First-principles data

Within r²SCAN+rVV10, Na₃Ca₂Th₃F₁₈ in Im3̄m is found to have a calculated direct band gap of 1.61 eV.
MgAlSbTe in Pc was studied in HSE, where its calculated direct band gap equals 2.55 eV and its calculated electronic band gap Eg with SOC included equals 2.20 eV.